Computed values

InAl3P2Sb2 (Cm), +0.75% shear strain between [010] and [001] by HSE06 → calculated band gap 1.3 eV
BaZnSnSi2 (I-4m2) by r²SCAN+SOC → formation energy -0.2 eV per atom
Al2 As3 Ga1 (P3m1), +2.4% biaxial strain in the (11-20) plane by PET-OMat-S (machine-learned potential) → energy relative to the unstrained cell 11.58 meV/atom, mean in-plane stress, positive in tension 3.208 GPa
Al3 As3 In1 Sb1 (P3m1) by r²SCAN → density 4.364 g/cm³, mean distance to the nearest neighbour 2.501 Å, lattice constant a 4.166 Å, lattice constant c 13.73 Å, mean distance from the Sb site to its 4 nearest neighbours 2.657 Å